Calculated properties

ωB97X-D3(BJ) predicts that the gas-phase oxidative-addition pathway from IrCl3 + CH3CH2I to Ir(C2H5)Cl3I (remark: the path may end in a higher isomer of the product) has a C···I distance for the cleaved bond in the product of 4.17 Å, a Mayer bond order (MBO) of the cleaved C–I bond in the product of 0.03, a length of the newly formed Ir–C bond in the product of 2.03 Å, a product Mayer bond order for the newly created Ir–C bond of 0.87, a length of the newly formed Ir–I bond in the product of 2.56 Å and a product Mayer bond order for the newly created Ir–I bond of 0.96.